First-principles data

Q: What does HSE12s+SOC give for a film, in (001) orientation, of C1 Th1 (roughly 8 angstroms thick)?
A: The E_vac − EF is 2.75 eV.

Q: What does HSE give for the (100) surface of Cd1 O6 Sn1 W1 [P4₂nm] (4.8 Å thick film)?
A: The EA is 4.11 eV.

Q: What does DFT-LDA give for the (100) surface of Ag1 La1 O1 [P4/nmm] (6.0 Å thick film)?
A: The EA is 2.46 eV.

Q: What does r2SCAN+D3(BJ) give for a neutral H interstitial defect (Hᵢ) in S3 Se1 W2 [Imm2] (periodic cell with 24 atoms)?
A: The largest atomic shift in the host crystal is 0.112 Å.

Task: estimate the HSEsol result for a two-dimensional (2D) nanosheet of In1 S4 Tl5 [C2/m] (1 ML).
Answer: EA 3.76 eV

Q: What does HSE give for Cu on the Cd site (Cu_Cd) (site 1 of 6) in Cd2 S1 Se1 [Pm] (1 out of 12) (remark: doubtful: a hybrid seldom loses a moment, so this one has probably kept a false state from its start)?
A: The computed largest spacing between adjacent energy levels near the Fermi level is 1.394 eV, the computed E_LUMO − E_HOMO is 0.000 eV, the net spin magnetic moment per cell is 0.000 μB and the highest spin moment of any atom is 0.000 μB.

In the lab, Fe0.5Ni0.5 (alloy, Fm-3m) shows an ordered moment of 2.54 μB (single crystal, for Fe, 300 K, disordered, neutron scattering).
Task: estimate the GGA-PBEsol result for L10 NiFe [P4/mmm].
Answer: density of states N(E) averaged over approximately EF ± 0.4 eV 0.815 states/eV per atom, spin polarization near the Fermi level -24.07 % and highest spin moment of any atom 2.598 μB

Task: estimate the HSE12 result for the (101̄0) surface of Au2 Cu3 In1 Sn6 [P3̄m1] (11.2 Å thick film).
Answer: E_vac − EF 4.29 eV

Q: What does optB86b-vdW give for Ba2AuP [Fm-3m]?
A: The hole effective mass mh* harmonically averaged over directions is 0.247 m₀.

Task: estimate the r2SCAN+SOC result for a neutral Pd vacancy (site 4 of 5) in NbPd14Al [P4/mmm] (32-atom cell).
Answer: density of states N(E) averaged over approximately EF ± 0.4 eV 0.862 states/eV per atom

Q: What does vdW-DF-cx give for Li4 Nb5 O32 Ta7 [P1]?
A: The atomic volume is 11.4 Å³/atom.

Q: What does r²SCAN give for the (100) surface of Cu2 Sc2 Zn1 [P4/mbm] (7.0 Å thick film)?
A: The average distance from each atom to its closest neighbor is 2.594 Å, the film thickness measured between the outermost atomic centers is 5.669 Å and the minimum interatomic distance is 2.501 Å.

Task: estimate the BEEF-vdW result for the (112̄0) surface of Au3 Cu1 Mg4 [R3̄m] (11.4 Å thick film).
Answer: density of states N(E) averaged over approximately EF ± 0.2 eV 0.350 states/eV per atom

Q: What does HSE give for Cu4Zn2SiGeS8 [Amm2]?
A: The E_mix (ref. Cu₂ZnGeS₄ and Cu₂ZnSiS₄, both I4̄2m) is 1.182 meV atom⁻¹.

Task: estimate the PET-OMat-S (machine-learned potential) result for Fe1 Zn4 Zr5 [P4/mmm].
Answer: atomic volume 18.1 Å³/atom

Q: What does PBEsol+DMFT give for MgTi2C [R3m]?
A: The largest paramagnetic-state d-shell local moment at long times is 0.120 μB, the largest instantaneous d-shell magnetic moment is 1.592 μB and the quasiparticle mass enhancement is 1.119.

Q: What does GGA-PBEsol give for the (11-20) surface of BaSrTe2 [R3m] (4.7 Å film)?
A: The VBM depth below vacuum is 4.19 eV.

Task: estimate the DFT-LDA result for a neutral Bi vacancy defect (v_Bi) in Bi1 Co1 Cu1 Sn1 [P3m1] (periodic cell with 36 atoms).
Answer: density of states N(E) averaged over approximately EF ± 0.4 eV 0.724 states/eV per atom

Q: What does HSE06+D3(BJ) give for Hf3 S3 Se5 Ti1 [Pm]?
A: The computed E_gap is 0.90 eV.

Task: estimate the HSE result for N on the O site (N_O) (next to 1 Zn) in O3 Sr2 Zn1 [Immm] (1 out of 15).
Answer: substitution energy 5.10 eV

Task: estimate the HSE result for Ni on the Ag site (Ni_Ag) in L12 Ag₃In (Ni doping level: 8.33%).
Answer: density of states N(E) averaged over approximately EF ± 0.4 eV 0.279 states/eV per atom

Task: estimate the r²SCAN result for Ti on the Sc site (Ti_Sc) in Ga1 Ni1 Pd1 Sc1 [F4̄3m] (1 out of 8).
Answer: substitution energy 0.38 eV

Q: What does MS2 give for the (112̄0) surface of Mg2 Pb3 S3 Se2 [R3m] (8.1 Å thick film) (remark: doubtful: it includes the strain energy of another functional's geometry)?
A: The surface formation energy is 0.39 J/m².

Task: estimate the AM05 result for B11 TiAg [P4/nmm].
Answer: density of states N(E) averaged over approximately EF ± 0.4 eV 0.590 states/eV per atom

In experiments on undoped GeO2 (rutile, P42/mnm), the band gap is 4.6 eV.
Task: estimate the HSE result for B substituting for Ge in GeO2 [Ima2] (1 in 12).
Answer: computed largest spacing between adjacent energy levels near the Fermi level 2.770 eV, computed E_LUMO − E_HOMO 2.770 eV, net spin magnetic moment per cell 1 μB and highest spin moment of any atom 0.435 μB

Task: estimate the optB88-vdW result for Ru1 V4 W1 [Cmmm].
Answer: density of states N(E) averaged over approximately EF ± 0.2 eV 0.529 states/eV per atom

Q: What does GGA-PBEsol give for Cd4S3Se [Cm] (remark: doubtful)?
A: The total (electronic + ionic) dielectric constant is 10.1.

Task: estimate the GGA-PBEsol result for Cr1 Fe8 Ga3 [P1̄] (middle pair) (remark: doubtful).
Answer: minimum Cr–Cr separation 3.460 Å

Task: estimate the BEEF-vdW result for Ge on the Al site (Ge_Al) in Rh2O3(II)-type Al₂O₃ (1 out of 16) (remark: doubtful: the cell isn't fully relaxed).
Answer: net spin magnetic moment per cell 0.998 μB and highest spin moment of any atom 0.340 μB

Q: What does HSE give for BaRh2Si9 [P-1]?
A: The computed largest spacing between adjacent energy levels near the Fermi level is 0.337 eV and the computed E_LUMO − E_HOMO is 0.337 eV.

Task: estimate the GGA-PBEsol result for Fe1 Ir1 Pt6 [I4/mmm].
Answer: ΔHf -0.09 eV/atom

Task: estimate the r²SCAN result for Sn on the Cu site (Sn_Cu) in chalcopyrite CuAlS₂ (1 out of 10).
Answer: net spin magnetic moment per cell 0.931 μB and highest spin moment of any atom 0.202 μB